Calculated properties

Q: What does HSE06 + transition-state theory with a kT/h prefactor give for a regular Al-O bond near the interface of amorphous HfO2 on amorphous Al2O3 (1.3 Å into the amorphous Al2O3 from interface 1, total charge 0, reaction: Al-O + H2 → Al-H + H-O) (remark: one path at one site in one model; the bonds that change differ from those named; not checked against measurements)?
A: The order of magnitude, log10(k/s⁻¹), of the forward rate with zero-point vibrational energy correction at 125 °C is -2.9, the order of magnitude, log10(k/s⁻¹), of the forward rate with zero-point vibrational energy correction at 400 °C is 3.8, the log10 kr (s⁻¹, ZPE-corrected, T = 125 °C) is 8.1 and the log10 kr (s⁻¹, ZPE-corrected, T = 400 °C) is 10.3.

Q: What does r2SCAN+rVV10 give for amorphous InGaZnO4 with OH (rearranged, 6.9 HF adsorbed per nm²) (1.16 nm² surface cell) (remark: a rebuilt layer, which a real surface needn't reach; from a provisional projection; one patch of a glass that a learned potential made)?
A: The ICOHP_avg,before of retained Ga–O back bonds for surface Ga that ends up bonded to 1 added F is -6.19 eV and the average Ga-O back-bond ICOHP after surface modification (unbroken bonds, surface Ga with 1 added F) is -5.93 eV.

Task: estimate the rev-vdW-DF2 result for a cluster of 2 Ir atoms on the 2×1-reconstructed Si(100) surface with one Cl adsorbed on each dimer atom (lowest energy found, reactions with the surface allowed) (remark: the same calculation in r2SCAN+rVV10 missed its lab check; an atom lies within the surface; may include a change of the surface itself; includes the cost of raising sunken adatoms to the surface; it reacts with the surface, and a lower structure may well be missing).
Answer: Eb = [n E_adatom/slab − E_cluster/slab − (n − 1) E_slab]/n 0.41 eV

Task: estimate the ωB97M-V//ωB97X-D3(BJ) result for the Fe(CO)⁺ + F dissociation pathway of isolated FeF(CO)⁺ (remark: not checked against measurements; unsure, as CCSD(T) disagrees).
Answer: fragmentation energy at 0 K 4.30 eV

Q: What does r2SCAN+SOC + Boltzmann transport with a constant mean free path give for Mg2Ir5ZnB2 (P4/mbm) (r2SCAN structure) (remark: not checked against measurements)?
A: The Δρ⊥/ρ0 (orbital, averaged over three axes, Bλ = 100 T·nm) is 5.1 %, the Δρ⊥/ρ0 (orbital, averaged over three axes, Bλ = 1000 T·nm) is 150 %, the longitudinal orbital MR ratio [ρ(B) − ρ(0)]/ρ(0) at Bℓ = 100 T nm, three-axis mean is 3.4 % and the longitudinal orbital MR ratio [ρ(B) − ρ(0)]/ρ(0) at Bℓ = 1000 T nm, three-axis mean is 63 %.

Q: What does transition-state theory on RPBE//r2SCAN+rVV10 give for the reaction NH2* → NH* + H* (decomposition of an adsorbed fragment; the group's H moves to a surface N atom that is three or more bonds from its site, and its N atom bonds to a surface Ga atom that is two bonds from its site) at two bonded surface atoms (Ga-NH2 and N-H) on otherwise adsorbate-free GaN(10-10) surface (1.32 nm² surface cell) (remark: r2SCAN+rVV10 missed its lab check on barriers)?
A: The common logarithm of the rate constant in s⁻¹ for going from an intermediate over the barrier at 700 °C is 5.6, the common logarithm of the rate constant in s⁻¹ for going from an intermediate over the barrier at 900 °C is 6.8 and the common logarithm of the rate constant in s⁻¹ for going from an intermediate over the barrier at 1100 °C is 7.7.

Task: estimate the RPBE//rev-vdW-DF2 result for atomic F adsorbed on Ni/Si-terminated NiSi(111) (remark: the same calculation in rev-vdW-DF2 missed its lab check).
Answer: Ead (negative = bound) -5.22 eV and formation energy ΔEf with respect to gaseous HF and H2 -1.54 eV

Task: estimate the B2GP-PLYP-D3(BJ)//ωB97X-D3(BJ) result for dissociative electron capture by gaseous IrO(OH)2 to give Ir(OH)2 + O⁻ (remark: not checked against measurements; includes a large, rough spin-orbit shift; a ground state's spin is unsure).
Answer: thermodynamic threshold (T = 0 K) 3.71 eV

Task: estimate the rev-vdW-DF2 result for the band of the rock of CH2 bonded to C and N (mixed with the rock of CH3 bonded to C; the lower in wavenumber of 2 such; one mode per cell) at the reacting site after the step N-H* + Hf(NEtMe)4 → N-Hf(NEtMe)3* + HNEtMe on α-cristobalite SiO2(101) at a coverage of 4.9 NH2 nm⁻² (cell area 1.6 nm²) (remark: not checked against measurements; one of several forms of this termination; the product may have lower forms).
Answer: IIR per cell (E ⊥ surface) 0.3 km/mol

Q: What does ωB97X-D3(BJ) give for gaseous Ti(CH3CH(CH3)O)I3?
A: The dipole moment is 4.00 D.

Task: estimate the rev-vdW-DF2 result for (3-aminopropyl)triethoxysilane adsorbed on bare TiN(100) (associative (non-dissociative) adsorption at 0.56 nm⁻²).
Answer: shortest N-Ti bond length between adsorbate and surface 2.30 Å

Task: estimate the r2SCAN+rVV10 result for SiH2(NEt2)2 adsorbed on bare W(110) (associative (non-dissociative) adsorption at 0.67 nm⁻²) (remark: this method missed its lab check; at best metastable, as a reacted form is lower in r2SCAN+rVV10).
Answer: energy of adsorption, negative when adsorption is favorable -4.03 eV

Q: What does ωB97X-D3(BJ) give for gaseous Ta(NMe2)3 (name: tris(dimethylamido)tantalum)?
A: The distance from central Ta to ligand N is 1.961 Å and the angle subtended at Ta by two N atoms is 120 deg.

Q: What does scalar-relativistic r2SCAN give for the La + Lu system (two neutral atoms in free space) (lowest electronic state found, unrestricted calculation)?
A: The net number of unpaired spins at a separation of 1.8 Å is 4, the net number of unpaired spins at a separation of 2 Å is 0.00, the net number of unpaired spins at a separation of 2.2 Å is 0.00, the net number of unpaired spins at a separation of 2.4 Å is 4 and the net number of unpaired spins at a separation of 2.6 Å is 4.

Q: What does r2SCAN+rVV10 on rescaled rev-vdW-DF2 geometries give for one W atom filling a single Sc vacancy 0.2 Å beneath the Al/Sc-terminated (111) facet of Al3Sc (remark: the same calculation in rev-vdW-DF2 missed its lab check on pure metals)?
A: The substitution energy of W for Sc relative to bulk W and bulk Sc is 1.24 eV and the ΔE_seg (this site minus the equivalent site at 4.9 Å depth) is -0.83 eV.

Task: estimate the LAK on r2SCAN geometries result for a Ga atom (neighbours O at 1.80, 1.85 and 1.87 Å; nearest metal Zn at 2.79 Å; 1.86 Å from the defect) with the most spin in its sphere at an O vacancy (charge +1; the missing O was bonded to 2 In, 1 Ga and 1 Zn; nearest metals Ga at 1.9 Å, In at 2.1 Å, Zn at 2.5 Å, In at 2.7 Å and Ga at 3.0 Å) in amorphous In-Ga-Zn oxide (In:Ga:Zn = 1:1:2) (remark: not checked against measurements; a learned potential made the glass; the isotropic part lacks core polarization; this form is never the stable one in HSE06).
Answer: isotropic hyperfine parameter for ⁶⁹Ga 1073 MHz, principal value of A(⁶⁹Ga) with the smallest magnitude 1020 MHz, gallium-69 principal hyperfine parameter A of intermediate magnitude 1021 MHz and principal ⁶⁹Ga hyperfine coupling constant of largest magnitude 1179 MHz